Simulation summary

Sn2GeZnSe4 (Pm) was studied in r2SCAN+rVV10, where its formation energy equals -0.4 eV/atom.
Sn2U (#65) was studied in r²SCAN (remark: doubtful: it includes the strain energy of another functional's geometry), where its formation energy equals -0.2 eV/atom.